Simulation summary

According to r2SCAN+rVV10, free-standing GaTe monolayer with Ga at the Te site (remark: such values missed their lab check) has a (+/2+) defect level above the top of the valence band of -0.71 eV, a (+/2+) defect level below the bottom of the conduction band of 2.56 eV, a defect level ε(+2/+1) with respect to the vacuum level of -6.25 eV, a (0/+) defect level above the top of the valence band of 0.11 eV, a (0/+) defect level below the bottom of the conduction band of 1.73 eV and a defect level ε(+1/0) with respect to the vacuum level of -5.42 eV.

At the HSE06-D3(BJ)//r2SCAN+rVV10 level, an inhibitor layer of 1,2-ethanedithiol (bound by ethanedithiol + OH* → C2H5S2* + H2O) on a-Al2O3 with an OH site density of 7.2 sites/nm² (1.11 nm² cell) (remark: r2SCAN+rVV10 missed its lab check on layers' densities and losses; one patch of a glass that a learned potential made; the full layer is unfavourable at 200 °C and 100 Pa; the slab has a lower form) shows a saturation packing density, limited by available sites or by a loss of over 0.5 eV in energy gain relative to the first molecule of 2.7 molecules per nm².

According to r2SCAN+rVV10, initially bare amorphous HfO2, after adsorbing 0.8 HBr per nm² (1.20 nm² cell) (remark: one patch of a glass that a learned potential made) has a mean net atomic charge (Bader) before modification, surface Hf that gains 1 added Br neighbours of 2.67 e, a final-state mean Bader charge of surface hafnium bonded to 1 added Br of 2.65 e, an avg. Hf-O back bond length, surface before modification, intact bonds, surface Hf with 1 added Br of 2.064 Å and a mean Hf–O back-bond length after modification, intact back bonds of surface Hf bonded to 1 added Br of 2.132 Å.

At the r2SCAN + SOC + Boltzmann transport with a constant mean free path level, NbSe3 (P21/m) (r2SCAN structure, axes b < a < c) (remark: not checked against measurements; without dispersion, so weakly bound layers or chains may lie too far apart) shows a transverse ordinary magnetoresistance Δρ/ρ_0 (three-axis mean, B × mean free path = 100 T·nm) of 2.7 %, a transverse ordinary magnetoresistance Δρ/ρ_0 (three-axis mean, B × mean free path = 1000 T·nm) of 160 %, an orbital contribution to the longitudinal magnetoresistance at Bλ = 100 T nm, averaged over x, y and z of 0.93 % and an orbital contribution to the longitudinal magnetoresistance at Bλ = 1000 T nm, averaged over x, y and z of 23 %.

At the PBE0-D3(BJ)/SMD//B3LYP-D4 level, Si nitride Si-N bond cleavage by NH2O⁻ (Si(OH)3-NHSiH3 cluster, aqueous phase) (3 further explicit waters, etchant at 1 mol/L, associative path) (remark: this method missed its lab check; the change with temperature is unreliable; ωB97M-V's Si-N barriers are far below those from measured etch rates) shows a log10 of the per-bond transition state theory rate in s⁻¹ at 80 °C in 1 M etchant of 4.0.

At the rev-vdW-DF2 level, Al(dmap)(CH3) adsorbed on Cu(111) (dmap: 1-dimethylamino-2-propoxide) (remark: this method missed its lab check) shows a formation energy relative to Al(s), CH4(g), H2O(g), NH3(g) and H2(g) of 2.50 eV.

At the r2SCAN+rVV10 level, Ti on Mo's site beside a vacancy of Se in free-standing monolayer 2H-MoSe2 (remark: not checked against measurements) shows a complex binding energy for neutral pair from neutral constituents (energy released on pairing) of 0.33 eV.

At the transition-state theory with Eckart tunneling on ωB97M-V//ωB97X-D3(BJ) level, the gas-phase insertion pathway from TiCl4 + SiCl2 to Ti(SiCl3)Cl3 (remark: this method missed its lab check on rates; a lower saddle may exist; overstated, as the saddle lies below the reactants; may be far slower at low pressure) shows a log10 k at 100 °C (high-pressure limit, k in cm³ molecule⁻¹ s⁻¹) of -13.0, a log10 k at 200 °C (high-pressure limit, k in cm³ molecule⁻¹ s⁻¹) of -13.2, a log10 k at 300 °C (high-pressure limit, k in cm³ molecule⁻¹ s⁻¹) of -13.4 and a log10 k at 400 °C (high-pressure limit, k in cm³ molecule⁻¹ s⁻¹) of -13.5.

At the r2SCAN+rVV10 level, a 3-atom silver cluster supported on monolayer HfS2 in the 1T phase (lowest flat-lying form) shows a d_min(Ag-Ag) in the cluster of 2.66 Å, a d_min(S_surf) of 2.51 Å, a cluster charge by Bader (QTAIM) partitioning of 0.67 e, a μ_spin(cluster), Hirshfeld of 0.0 Bohr magnetons and a metal–support adhesion energy of the whole cluster, with the free cluster held in its adsorbed shape (positive if bound) of 2.47 eV.

At the r2SCAN+rVV10//rev-vdW-DF2 level, CH2CH(ads) → CH2(ads) + CH(ads) on TaSi2(10-12) with Si termination (remark: not checked against measurements; the surface itself rearranges) shows a reaction energy for separately adsorbed reactants and products of -0.27 eV.

At the ωB97M-V//PBE0-D3(BJ) level, the gas-phase reaction WCl6 + NH3 → WCl5(NH2) + HCl (remark: not checked against measurements; the barrier from the reactants' complex may be much higher) shows a ΔH‡ (298 K), one step, relative to separated reactants of 72.2 kJ/mol, a one-step Gibbs free energy barrier at 298 K and 1 bar relative to the separated reactants of 113 kJ/mol, a one-step Gibbs free energy barrier at 500 K and 1 bar relative to the separated reactants of 142 kJ/mol and a one-step Gibbs free energy barrier at 700 K and 1 bar relative to the separated reactants of 171 kJ/mol.

At the ωB97M-V//r2SCAN+rVV10 level, the reaction Ga(NMe2)2* + F* → Ga vacancy + GaF(NMe2)2(g) at a top Ga atom (originally bonded to 3 F and 2 O) on fluorinated β-Ga2O3(010), with 11.6 F per nm² (1.37 nm² cell) (remark: not checked against measurements; a state may be metastable; the surface is metastable, as it has a lower form) shows an energy required for desorption of the etch product of 5.75 eV.

At the r2SCAN-D4//ωB97X-D3(BJ) level, the gas-phase dissociative electron attachment e⁻ + CHF2CF2 → CHF2CF⁻ + F (parent molecule: 1,1,2,2-tetrafluoroethyl radical) (remark: not checked against measurements) shows a thermochemical threshold at 0 K of 3.38 eV.

At the transition-state theory on ωB97M-V//r2SCAN+rVV10 level, the reaction [C2H3O2]* + Mo(NtBu)2(NMe2)2 → NMe2* + [C2H3O2]Mo(NtBu)2(NMe2) (Mo(NtBu)2(NMe2)2 = bis(tert-butylimido)bis(dimethylamido)molybdenum) at a full inhibitor layer of acetic acid (bound by AcOH + NH2* → C2H3O2* + NH3; 4.3 per nm²), less one molecule per cell, on a-Si3N4 surface bearing 4.3 NH2 groups and 4.3 NH groups per nm² (1.16 nm² cell, gas at 10 Pa) (remark: not checked against measurements; an unconfirmed saddle; its edge-sharing tetrahedra may be unusually reactive; one patch of a glass that a learned potential made; the slab has a lower form; with estimated vibrations) shows a log10 of the forward rate constant from the adsorbed state (s⁻¹) at 250 °C of -12.0.

At the ωB97X-D3(BJ) level, gaseous Ru(EtCp)Me(CO)2⁺ (doublet, cation of: dicarbonyl(ethylcyclopentadienyl)(methyl)ruthenium) shows a net Hirshfeld charge on the Ru atom of 0.43 e, a Hirshfeld charge on the EtCp ligand of 0.38 e, a Hirshfeld partial charge on the methyl (Me) ligand of -0.04 e, a Hirshfeld fragment charge of each CO ligand of 0.11 e, a Hirshfeld atomic spin population of ruthenium of 0.63 and a Hirshfeld spin population on the ethylcyclopentadienyl ligand of 0.18.

According to PBEsol (partly with r2SCAN force constants) + T-matrix and Boltzmann transport, the Bi_Ge defect in Ge-I (charge +1, no free-carrier scattering, 1e20 defects/cm³) (remark: the same calculation in r2SCAN missed its lab check on dopants that give free carriers; the host's gap nearly or wholly closes in this functional) has a suppression of the phonon thermal conductivity at 300 K of 38 % and an added lattice thermal resistivity Δ(1/κ_L) at 300 K of 12 m K/kW.

At the r2SCAN+rVV10 level, monoclinic (P21/c) HfO2 with Y on 6.25% of the cation sites, Sc on 6.25% of the cation sites and compensating vacancies on 3.12% of the O sites (stress-free, one quasi-random Hf28Y2Sc2O62 cell) (remark: not checked against measurements) shows a Hill-averaged bulk modulus of 202 GPa and a Hill average of the shear modulus, μ_H of 95 GPa.

At the RPBE on rescaled r2SCAN geometries level, the S_i defect in TiAl (P4/mmm) (under 1 bar of S2, if no compound forms) (remark: not checked against measurements; run without spin, though r2SCAN would give the crystal moments) shows a log10 of the equilibrium concentration of dissolved S in atoms per host atom at 100 °C of -7.1, a log10 of the equilibrium concentration of dissolved S in atoms per host atom at 400 °C of -6.4 and a log10 of the equilibrium concentration of dissolved S in atoms per host atom at 800 °C of -6.0.

According to r²SCAN, an In atom (bonded to 5 O; 3.99 Å from the defect) (the higher in coupling of 2 such) at an O vacancy (charge 0; the missing O was bonded to 4 In; nearest metals In at 2.0 Å, In at 2.0 Å, In at 2.4 Å, In at 2.7 Å and In at 4.0 Å) in amorphous form of In2O3 (remark: such values missed their lab check, which had only other elements; a learned potential made the glass; it may ionize in a larger cell; the sign means little, as η is near 1) has a C_Q (e²qQ/h) of ¹¹⁵In of -160 MHz and a η_Q of 0.99.

At the r²SCAN level, a Si vacancy with added 4 H near the interface of SiO2 on Si(001) (model 3) (3.4 Å into the Si from interface 1) (remark: one site in one model; a nearby site is lower; a lower state of another sort isn't counted; includes a wider rearrangement of the stack; not checked against measurements) shows a binding energy (positive if bound) relative to 4 separate atoms of interstitial H 8.3 Å into the Si (Fermi level at the VBM of Si) of 7.03 eV and a binding energy (positive if bound) relative to 4 separate atoms of interstitial H 8.3 Å into the Si (Fermi level at mid-gap of Si) of 8.54 eV.

At the transition-state theory on rev-vdW-DF2//r2SCAN+rVV10 (no better than guessing on published processes) level, the initial uptake of (2,4-dimethylpentadienyl)(ethylcyclopentadienyl)ruthenium after the inhibitor aniline (100 Pa; a full layer wherever it stays) on bare Ru(0001) versus methylated amorphous SiO2 (a model of SiOCH), with 2.8 Si-CH3 and 1.4 OH per nm² (precursor at 10 Pa) (remark: this method missed its lab check on sticking probabilities; first steps on ideal surfaces, not a film's selectivity; one patch of a glass that a learned potential made; the slab may have a lower form; this approach missed its lab check on selectivity; uptake on Ru(0001) may be too high; uptake on SiOCH is rough) shows a log10 of the ratio of the uptake rate on Ru(0001) to that on SiOCH at 250 °C of 10.5 and a log10 of the ratio of the uptake rate on Ru(0001) to that on SiOCH at 350 °C of 8.9.

According to r2SCAN+rVV10//rev-vdW-DF2, solid Ca(tmeda)(C2H12B2N)2 (C2H12B2N has SMILES [BH3-][N+]([BH3-])(C)C) (molecular crystal, space group P21/c, 4 formula units per primitive cell) (remark: the same calculation in rev-vdW-DF2 missed its lab check on differences between like compounds) has an energy of sublimation in the static-lattice approximation of 128.2 kJ/mol and an enthalpy of sublimation at 298 K, estimated as the static sublimation energy minus 2RT of 123.2 kJ/mol.

According to ωB97M-V//ωB97X-D3(BJ), the gas-phase dissociation Ru(CO)4(NMe3) → Ru(CO)4 + NMe3 (remark: not checked against measurements) has a bond dissociation energy (BDE) at 0 K of 1.05 eV.

According to vdW-DF2, clean Si-Co-Si trilayer-terminated CoSi2(111) with adsorbed N2H4 (coverage 0.91 per nm², intact) (remark: not checked against measurements) has an adsorption energy, defined as E(adsorbate/surface) − E(surface) − E(free adsorbate) of -0.79 eV.

According to ωB97M-V/C-PCM//B3LYP-D4, the aqueous reaction H2O2 + Si(GeH3)4 → H2O + Si(GeH3)3(OGeH3) (undissociated molecules at 1 mol/L in pure water, no explicit solvent) (remark: checked against only a few measurements) has a ΔG_rxn at 25 °C of -396.7 kJ/mol.

According to r²SCAN, the Ge_Al defect in ScAl7N8 (Cm) (an ordered alloy, on the 2a site with 4 N neighbours at a mean 1.91 Å) (remark: this charge state isn't settled) has a m_loc(Ge), q = -2, PAW-sphere projection of 0.17 Bohr magnetons.

According to ωB97M-V/SMD//B3LYP-D4, acid-assisted Si–Cl hydrolysis of SiH3-Cl in water (acid: H3O⁺) (3 further explicit waters, etchant at 1 mol/L, associative path) (remark: this method missed its lab check; probably too high, as the hydronium must stay beside the bond) has a Gibbs free energy of activation ΔG‡ at 25 °C for the greatest climb from the reactants or any previously reached minimum of 63.9 kJ/mol, a log10 of the per-bond transition state theory rate in s⁻¹ at 25 °C in 1 M etchant of 1.6 and a log10 of the bimolecular Eyring rate constant per bond (L mol⁻¹ s⁻¹, 25 °C, dilute limit) of 1.6.

According to rev-vdW-DF2//r2SCAN+rVV10, tricarbonyl(cycloheptatriene)molybdenum adsorbed on a full inhibitor layer of 3-hexyne (bound by hexyne → C6H9* + ½ H2; 3.3 per nm²) on clean (110) facet of Mo (1.54 nm² cell) (remark: not checked against measurements) has an E_ads of the molecule (negative = bound) of -0.58 eV.

At the PBEsol on HSE06 geometries level, the Ag_Si defect in c-Si (charge -2, spin 1/2, about C1 symmetry, nucleus: Ag with 4 Si at 2.40 to 2.44 Å, part of the defect, 2.44 Å from the atom with the most spin) (remark: transition-metal guests' couplings missed their lab check; the orbital term is left out, and may be large) shows an isotropic hyperfine coupling constant of ¹⁰⁷Ag of 3.38 MHz and an anisotropic ¹⁰⁷Ag hyperfine constant b (A_∥ = a + 2b) of -10.9 MHz.

At the LAK with a full core hole on r2SCAN geometries level, an O atom (neighbours Zn at 1.96 Å (which has 4 O), Zn at 2.08 Å (4 O), Zn at 2.11 Å (4 O), In at 2.14 Å (5 O)) in low-density a-InGaZnO4 (ρ = 5.24 g/cm³) (defect-free, quenched sample 4, 1 eV broadening, energy scale calibrated to ZnO's measured peak) (remark: such values missed their lab check; a learned potential made the glass) shows an O K-edge XANES onset energy at σ = 0.25 Mb of 531.60 eV, an O K-edge absorption centroid position in the 528–548 eV window of 538.17 eV, an E_peak (O K-edge XAS, peak 1 of 2) of 533.9 eV and an energy position of oxygen K-edge XANES peak 2 of 2 of 544.1 eV.

At the CCSD(T)//PBE0-D3(BJ) level, the gas-phase reaction SiF3(NSi2H6) → SiF3 + NSi2H6 (NSi2H6: disilylamido) (remark: not checked against measurements) shows a DH_298 (bond dissociation enthalpy) of 525.5 kJ/mol.

According to ωB97M-V//ωB97X-D3(BJ), the gas-phase ion-pair formation e⁻ + HMe-amd → CH3NC(CH3)NH⁺ (rearranged) + CH3⁻ + e⁻ (parent molecule: N,N'-dimethylacetamidine) (remark: not checked against measurements) has a thermochemical threshold at 0 K of 9.61 eV.